First-principles data

Within r2SCAN+U, the iron oxide Fe11O12 (P-1) is found to have a gain of the lowest order found, collinear or not, over the try's own of 0.0 meV per magnetic atom, a gain of a non-collinear order with the crystal held of 0.0 meV per magnetic atom, a gain of a non-collinear order over the lowest collinear one of 0.0 meV per magnetic atom, a gain of a non-coplanar order over the lowest flat or collinear one of 0.0 meV per magnetic atom, a lead of the lowest order, collinear or not, over parallel spins of 52 meV per magnetic atom and a magnetisation with spins free to turn of 0.00 T.